Compound & Space group & Method & Mean interband contribution to Im ε between 800 and 2500 nm & Spectrally averaged (700–1350 nm) volume-normalised absorption of a small nanosphere in water [μm² per μm³] & Spectrally averaged (400–700 nm) volume-normalised absorption of a small nanosphere in water [μm² per μm³] \\
\hline
Sc$_{3}$IrZn$_{2}$ & #164 & DFT (r2SCAN) & 35.5 & 5.9 & 18.7 \\